First-principles data

* H-containing amorphous SiOCN (11 at.% H, simulated as Si<sub>40</sub>O<sub>40</sub>N<sub>18</sub>C<sub>10</sub>H<sub>14</sub>), reaction Si-C + HBr → Si-Br + H-C of one molecule with one Si-C bond, at one 2.03 Å bond picked for a low transition state, with the attacked Si bonded to 1 O, 1 N and 2 C, and the leaving C to 4 Si at angles of 99°, 115° and 116° to the bond, in the product: r²SCAN+rVV10 (remark: the glass is a bond-switching model) separation between the Si under attack and the departing C 3.42 angstrom, separation between the Si under attack and the incoming molecule's Br 2.35 angstrom, distance of the transferred hydrogen atom from the molecule's bromine atom 3.49 angstrom, distance between the leaving-group carbon and the transferring hydrogen 1.09 angstrom